Calculated properties

1. HfMn3Ga8 (P3m1): MACE-MPA-0 (machine-learned potential) min. optical phonon freq. at Γ (imag. as negative) -62.09 cm^-1
2. Nb4Ir4Ga2BiSb (I-4, no. 82), sheared by +6.75% between the [110] and [001] axes: r²SCAN+SOC theoretical VBM–CBM gap 0.56 eV
3. Mn2Co3NiAu2N (Fmm2, no. 42), -2.25% biaxial strain parallel to (001): r2SCAN theoretical VBM–CBM gap 0.00 eV
4. Ta6CuAu (P4/mmm, no. 123): r2SCAN density of states within about 0.4 eV of the Fermi energy 0.839 states/eV per atom